DFT results

At the PBEsol level, a sheet of ordered MoSe1.75S0.25 shows a directional harmonic mean hole mass ⟨1/mh*⟩⁻¹ of 0.636 m_0. At the LDA level, MoSTe (space group R3m) (remark: doubtful: it includes the strain energy of another functional's geometry) shows a formation energy of -0.64 eV atom⁻¹. At the GFN1-xTB (tight binding) level, Ge5Sn (space group I-4m2) shows a mean atomic volume of 25.5 Å³/atom. At the PBEsol level, intermetallic Ag3In3Bi2 (space group Pm) (-1% biaxial strain parallel to (001)) shows a density of states within about 0.2 eV of the Fermi energy of 0.384 states/eV per atom, an E_strain of 0.333 meV per atom and a direction-averaged in-plane stress σip (positive for tension) of -0.263 GPa. At the PBEsol level, CoV2RuO6 (space group R3) (+1% biaxial strain in the (0001) plane) shows a net magnetization of 0.30 Bohr magnetons per atom. According to PBEsol, the scandium vanadium silicide ScVSi2 (space group Pmc21) (+4.5% uniaxial deformation along [001]) has a longest center-to-vertex distance in the V coordination polyhedron of 2.793 Å and an average lateral strain of -1.256 %. According to LDA, Ru4GeSi3 (space group R3) has a mean atomic volume of 13.0 Å³/atom. At the optB86b-vdW level, the ruthenium cobalt palladium silicide RuCo2PdSi8 (space group Pmmm) (remark: doubtful: it includes the strain energy of another functional's geometry) shows a formation energy of -0.35 eV atom⁻¹. At the PET-OMat-S+D3(BJ) (machine-learned potential) level, WSSe (space group P-6m2) (+3% biaxial strain parallel to (0001)) shows an E_strain of 25.32 meV per atom and a direction-averaged in-plane stress σip (positive for tension) of 6.904 GPa. At the SevenNet-l3i5 (machine-learned potential) level, CdZrCSe (space group P3m1) (-1% uniaxial deformation along [0001]) shows a mean atomic volume of 23.7 Å³/atom. According to PET-OMat-S (machine-learned potential), the lanthanum bismuth titanium oxide LaBiTi2O6 (space group P4/mmm) (remark: without LO-TO splitting) has a highest Γ-point phonon frequency of 599 cm^-1. At the PBE level, the lithium barium arsenide LiBaAs (space group P-6m2) (+1.2% biaxial strain parallel to (0001)) shows a mean atomic volume of 28.2 Å³/atom. According to PBEsol, the hafnium niobium sulfide Hf3NbS8 (space group I-42m) (remark: doubtful) has a density of states within about 0.4 eV of the Fermi energy of 0.345 states/eV per atom. According to PBE, intermetallic InGa2Bi3 (space group I-4m2) (+1% biaxial strain parallel to (001)) has a (001) out-of-plane strain of -1.098 %. According to PW91, MgSnN2 (space group P3m1) has a formation energy of -0.38 eV atom⁻¹. At the r²SCAN level, Ba2HfZrO6 (space group P4/mmm) shows a ρ_calc of 7.222 g/cm³, an average nearest-neighbor distance of 2.265 Å, a lattice parameter a of 4.191 Å, a length of lattice vector c of 8.383 Å and a ⟨dNN⟩ (Ba site, 12-fold coordination) of 2.964 Å.